crystal	symmetry	system	method	remark	result
amorphous In-Zn oxide (In:Zn = 5:1)	-	O atom (bonded to 2 In and 2 Zn; 3.61 Å from the defect) at an O vacancy (charge +2; the missing O was bonded to 2 In and 1 Zn; nearest metals Zn at 2.3 Å, In at 2.5 Å, In at 2.9 Å, Zn at 3.2 Å and In at 3.2 Å)	HSE06 on r2SCAN geometries	such values missed their lab check; a learned potential made the glass	C_Q(¹⁷O) 2.19 MHz
amorphous InZnO_x (In/Zn = 2/1)	-	O atom (bonded to 2 In and 2 Zn; 3.44 Å from the defect) at an O vacancy holding one H (charge +1; as H on metal; the missing O was bonded to 3 In; nearest metals In at 2.1 Å, In at 2.2 Å, In at 2.5 Å, Zn at 3.1 Å and Zn at 3.1 Å)	LAK on r2SCAN geometries	such values missed their lab check; a learned potential made the glass; the sign means little, as η is near 1	C_Q(¹⁷O) -1.72 MHz
cubic GaAs	-	defect pair of a Be substitutional on Ga and a missing As atom, net moment 1 μB in the +1 state and 0 μB in the 0 state, metastable atomic configuration in the +1 and 0 states	HSE	one charge is never the lowest (negative U); from an extrapolated curve; such values missed their lab check	reorganization energy in charge state +1, from the optimized geometry of charge state 0 0.70 eV
wurtzite GaN	P63mc	F on N's site next to Mn on Ga's site, charge +2, spin 2, about Cs symmetry, nucleus: Ga with 4 N at 1.94 to 1.98 Å, 3.14 Å from the atom with the most spin, mean of 2 alike	DD-PBE0 on HSE06 geometries	the isotropic part lacks core polarization	gallium-69 contact hyperfine constant 16.3 MHz; ⁶⁹Ga anisotropic hyperfine parameter b (A∥ = a + 2b) 1.24 MHz
(101) face of alpha-cristobalite SiO2 carrying 4.9 hydroxyls per square nanometre as single silanols	-	O atom (in C2H6AlO; bonded to C and Al; accepting an H bond from O) of the adsorbed product of the step O-AlMe2* + N2O → O-AlMe(OMe)* + N2 (earlier: AlMe3 monomer binds at O-H and loses Me as CH4), areal coverage of 0.61 per square nanometer	PBEsol ΔSCF on r2SCAN+rVV10 geometries	not checked against measurements; the product may have lower forms	O 1s XPS chemical shift referenced to the O atom bonded to N in the free N2O molecule -4.52 eV
luzonite Ga3AlAs4	-	W interstitial, alloy with ordered site occupancies	DD-RSH-CAM	a lower state may be missing; a further charge may be stable; a charge may not be stable; this method missed its lab check	most positive stable charge state 3 e
the fourth transition state in the aqueous cleavage of the Si-N bond of Si(NH2)(OH)2-N(SiH3)2 (a cluster model of silicon nitride) by water (helped by NH3)	-	3 further explicit waters, etchant at 1 mol/L, associative path; at this point: Si-N breaks and H transfer	ωB97M-V/SMD//B3LYP-D4	-	Si-N WBO (bond to leaving group) 0.37; intrinsic atomic orbital partial charge on the central silicon atom 1.81 e; IAO charge on the leaving N -1.10 e
bare Ta(110)	-	surface Ta atom (bonded to 10 Ta, and to Cl and Hf of the adsorbate; level with the adsorbate-free surface's top heavy atom; one of 2 alike) beside the adsorbed product of the step HfCl4 → HfCl3* + Cl*, coverage 0.81 per nm²	r2SCAN on r2SCAN+rVV10 geometries	the product may have lower forms	ground-state QTAIM charge of Ta -0.02 e; Bader atomic charge q(Ta) in the core-hole final state, hole charge counted -0.77 e
zircon-type HfSiO4	-	Ar interstitial	HSE	the guest may have taken a host atom's site	minimum Ar–Hf interatomic distance in charge state +2 2.49 angstrom
clean copper (100) surface	-	ordered monolayer of the phosphonic acid C6H2F5O3P (R-PO(OH)2 → RPO3H* + ½ H2, R = pentafluorophenyl), molecular coverage 3.94 nm⁻², 2 per periodic cell	BEEF-vdW on rev-vdW-DF2 geometries	this kind of calculation missed its lab check; such changes were mostly too negative	ΔWF upon coating 0.14 eV
amorphous In-Ga-Zn oxide (In:Ga:Zn = 1:1:2)	-	Ga atom (neighbours O at 1.82, 1.88 and 1.91 Å; nearest metal Zn at 2.89 Å; 4.85 Å from the defect) with the most spin in its sphere at an O vacancy (charge +1; the missing O was bonded to 2 Ga and 1 Zn; nearest metals Ga at 1.9 Å, Zn at 2.3 Å, Ga at 2.4 Å, Zn at 3.1 Å and Ga at 3.5 Å)	LAK on r2SCAN geometries	a learned potential made the glass; this form is never the stable one in HSE06	atomic s spin population ρs in the PAW sphere 0.103 electrons; on-site p spin magnetisation within the PAW radius 0.091 electrons; local d spin magnetization in the PAW sphere 0.010 electrons
bare TiN(100)	-	F atom (bonded to C, and to Ti of the surface) of intact adsorbed CF3, coverage 0.86 per nm²	r2SCAN+rVV10	-	F–C bond length 1.52 angstrom; interatomic distance of the F-Ti bond (adsorbate to substrate) 2.24 angstrom; height above the topmost non-hydrogen atom of the adsorbate-free surface 2.1 angstrom
amorphous Al2SiO5	-	reaction Al-O + H2 → Al-H + H-O of one molecule with one Al-O bond, at one 1.7 Å bond picked for a low transition state and for a low product, with the attacked Al bonded to 4 O, and the leaving O to 2 Al at an angle of 126° to the bond	rev-vdW-DF2 on r2SCAN+rVV10 geometries	barely checked against measurements; a learned potential made the glass; other bonds change too; probably about 0.2 eV too low, to judge by coupled cluster on molecules; the search is unsure in glasses with a metal; the attacked bond doesn't fully break	ΔE‡ (relative to the separated gas molecule and glass) 0.78 eV; transition-state energy above the molecule's lowest state beside the bond 0.75 eV
Nb2N	#162	C hopping between interstitial positions, stable configuration: substitutional C on the N sublattice plus the ejected N atom	r2SCAN+rVV10 on rescaled r2SCAN geometries	not checked against measurements; the lowest interstitial has a host atom off its site, which may take a high barrier to reach; in the undisturbed crystal it would dissolve less, bind to vacancies more strongly and perhaps move faster; reaching this path from the most stable site may cost more	Em in the (001) plane (w/o ZPE) 3.11 eV; activation energy for migration in the (001) plane including r2SCAN zero-point energy 3.08 eV
AlP:Cd (F-43m, N_Cd = 3.8×10²⁰ cm⁻³, 1.56% of Al sites)	-	neutral dopants in a periodic supercell, undoped r2SCAN lattice parameters, without SOC	r²SCAN	not checked against measurements; its carriers are neither clearly free nor bound; the valence band edge is ill-defined	energy shift upon doping of the lowest component of the split valence band maximum -0.165 eV; spectral weight of the lowest VBM-derived level 36 %; ΔE on doping of the 2nd-lowest split VBM level 0.140 eV; spectral weight of the second-lowest VBM-derived level 63 %
interfacial N dangling bond backed by three Ga, with F added, in SiO2 on the polar faces of GaN	-	1.1 Å into the GaN from its (000-1) nitrogen-face interface with SiO2 (interface 2)	HISS	one site in one model; a lower structure may be missing; the passivant doesn't stay bonded at the defect; the defect moves or rebonds away from this site; the same calculation in HSE06 missed its lab check	thermodynamic charge-state transition energy (0/-1) from the valence band top of GaN 2.36 eV; thermodynamic charge-state transition energy (-1/-2) from the valence band top of GaN 2.66 eV
[WOF2(OH)2]- (solvent: water)	-	distorted trigonal bipyramidal, doublet	ωB97M-V/SMD//B3LYP-D4 with no outer waters	-	partial charge on W from IAO population analysis 2.00 e; mean partial charge per fluorine ligand in the intrinsic atomic orbital basis -0.62 e; IAO charge on the oxo ligand -0.76 e; average intrinsic atomic orbital (IAO) charge per OH ligand -0.50 e; highest IAO charge on any H atom 0.393 e; W atomic spin density 0.94
bare hexagonal La2O3(0001)	-	ordered monolayer of the sulfonic acid C8H18O3S (R-SO3H → RSO3* + H*, R = octyl, H* on a surface anion), 3.74 molecules per nm², 2 per cell	rev-vdW-DF2	this kind of calculation missed its lab check; such tilts were far too large; includes a rearrangement of the surface	mean tilt angle θ of the tails relative to the surface normal 47.5 degrees
gaseous Cu4Ni2(dmae)4(acac)2(OH)2Cl4	-	from the crystal with space group P21/c, Z = 2 per primitive cell	rev-vdW-DF2	-	mean d(Cu···Cu), bridged 2.901 angstrom
CHOH adsorbed on (0001)-oriented ruthenium after prior adsorption of 1.3 C₅H₅ groups per nm²	-	surface cell area 1.59 nm²	optB88-vdW//rev-vdW-DF2	the same calculation in rev-vdW-DF2 missed its lab check on clean surfaces; an adsorbed state may be short-lived	formation energy referenced to gas-phase CH4, H2O and H2 1.17 eV
H-covered AlN(0001)	-	neutral Y atom on Al's site, H on three top atoms in four, 1.00 nm² cell	HSE06-D3(BJ)//r2SCAN+rVV10	r2SCAN+rVV10 missed its lab check; includes a rearrangement of the surface	segregation energy from the fifth atomic layer to the top atomic layer (a covered site) (negative if favourable) -2.60 eV; segregation energy from the fifth atomic layer to the top atomic layer (a threefold site) (negative if favourable) -2.59 eV; ΔE_seg from layer 5 to layer 3 (negative = favourable) 0.18 eV
H interstitial in amorphous In-Sn-Zn-O (In:Sn:Zn = 1:1:1)	-	N = 150 atoms, sample 4	DD-PBE0	a learned potential made the glass; not checked against measurements	conduction band minimum minus the (+1/-1) transition level from the lowest formation energy over sites in each charge state (only the hydride included for -1) -0.98 eV; (+1/-1) charge transition level below the conduction band minimum, between the most stable site of each charge state -0.48 eV
CoSi2	#225	O interstitial, another low-energy site, O with 2 Si and 2 Co neighbors, 1.33 Å from the nearest ideal Si lattice position	r²SCAN	-	Bader charge on O -1.64 e; Bader atomic volume of oxygen 10.0 Å³
clean β-Si3N4(0001) slab	-	C atom (in C8H19N2Si; bonded to 3 H and C; one of 6 alike) of reacted SiH2(NHtBu)2 (split into C8H19N2Si (on N and Si), H (on Si) and 2 × H (on N)), areal coverage of 0.67 per square nanometer	PBEsol ΔSCF on r2SCAN+rVV10 geometries	its lab check passed, but had no case like this; the surface is metastable, as it has a lower form; other products may be lower	C 1s BE (vs. E_vac of the adsorbate-free surface, one-point calibration to experiment) 289.86 eV
amorphous In-Ga-Zn-O (In:Ga:Zn = 1:2:1)	-	Ga atom (bonded to 4 O; 3.60 Å from the defect) at an O vacancy holding one H (charge +1; as H on metal; the missing O was bonded to 1 In and 2 Ga; nearest metals Ga at 1.6 Å, Ga at 2.8 Å, In at 2.8 Å, In at 2.9 Å and Zn at 3.2 Å)	r²SCAN	not checked against measurements; a learned potential made the glass; without the cell's charged background, about 0.2 eV higher per unit of positive charge; with the core hole its sign may differ	initial-state Ga 1s core-level binding energy shift relative to the Ga average in the defect-free film 0.00 eV; ΔEB(Ga 1s, initial state) with respect to the same site in the defect-free cell -0.05 eV
C-type Sc2O3	-	defect pair of a Zr substitutional on Sc and the H interstitial, charge 0, on the Sc site with 6 O at 2.08 to 2.16 Å, atom: Sc with 6 O at 2.07 to 2.22 Å and 1 H at 2.11 Å, 2.1 Å from the defect	HSE06 ΔSCF on r2SCAN geometries	such values missed their lab check, which had only other elements	Sc 2p BE shift referenced to the same crystallographic site in the pristine host -0.09 eV; Sc 2p binding energy minus its site-averaged value in the defect-free lattice -0.12 eV
a shorted capacitor of tetragonal (P4mm) PbTiO3 (001) between Fe(001) electrodes	-	17 cation planes thick, ending in TiO2, bcc Fe strained to fit the film, abrupt single-domain model	PBEsol on r2SCAN+rVV10 geometries	not checked against measurements; carriers spilled into the film in r2SCAN+rVV10, so barriers and fields reflect a pinned band edge, not the interface	out-of-plane electric field Ez inside the film (negative if antiparallel to P) -1.5 MV/cm
4H-SiC	#186	defect pair of an Al substitutional on Si and the H interstitial, Si_k site, net magnetic moment 1 μB when the charge is -1 and 0 μB when it is -2	r²SCAN	one charge is never the lowest (negative U); the pair isn't bound at some charges; this method missed its lab check	(−1/−2) charge transition level above the VBM 1.23 eV; (−1/−2) charge transition level below the CBM 1.37 eV
HfN	#225	tensile loading in the [111] direction, uniaxial stress state	r²SCAN	not checked against measurements; approximate; only a few wavevectors were tested	ideal strength (true stress, limited by phonon instability) 58.5 GPa; critical engineering tensile strain εc for the first lattice instability 18.7 %
amorphous SiBCN with 8% H (modelled as Si28B24N54C8H10)	-	reaction Si-N + HBr → Si-Br + H-N of one molecule with one Si-N bond, at one 1.69 Å bond picked as typical, with the attacked Si bonded to 3 N and 1 C, and the leaving N to 1 H and 2 Si at angles of 110° and 123° to the bond	r2SCAN on r2SCAN+rVV10 geometries	the same calculation in r2SCAN+rVV10 missed its lab check on reaction energies; the glass is a bond-switching model; other bonds change too; this glass's gap and easiest reactions may be those of defects; the molecule splits at another bond first	ΔE_rxn (vs. free molecule + empty glass, negative = favourable) 3.82 eV
amorphous In-Ga-Zn-O (In:Ga:Zn = 2:1:1)	-	metal with a share of the trapped electrons at an O vacancy (charge 0)	LAK ΔSCF on r2SCAN geometries	not checked against measurements; a learned potential made the glass; some sites may ionize in a larger cell	Zn 2p BE shift vs. the defect-free film's Zn mean (average of 6 Zn sites) 0.09 eV; Zn 2p binding energy minus its mean value in the defect-free film (minimum over 6 Zn sites) -0.38 eV; Zn 2p chemical shift with respect to the average Zn 2p binding energy in the defect-free film, highest of 6 sites where that atom is zinc 0.48 eV; 1σ width of the Zn 2p core-level shift (CLS) distribution for the 6 sites where that species is Zn 0.37 eV
amorphous In-Ga-Zn-O (In:Ga:Zn = 2:3:1)	-	In atom (bonded to 6 O; 3.92 Å from the defect) at interstitial H (charge +1; as a hydroxyl; nearest metals Ga at 2.5 Å, In at 2.6 Å, In at 2.8 Å, In at 2.8 Å and In at 3.1 Å)	LAK on r2SCAN geometries	such values missed their lab check, which had only other elements; a learned potential made the glass; the sign means little, as η is near 1	quadrupole coupling constant C_Q of ¹¹⁵In -72 MHz